Simulation summary

Formula & Symmetry & Case & Functional & Lowest optical phonon at the zone centre (negative if imaginary) [cm⁻¹] \\
\hline
Ta3NbRu4 & I4/mmm & - & PET-MAD-S 1.6 (machine-learned potential) & 85.03 \\
Mg3BN3 & P4/mmm & +0.75% biaxial strain in the (100) plane & SOGGA11 & 141.3 \\
monoclinic As4 B1 Ga1 K6 & C2 & - & PET-MAD-S 1.6+D3(BJ) (machine-learned potential) & 29.80 \\
rhombohedral C1 Ga1 W2 & R$\bar{3}$m & - & HSE06 & 60.71 \\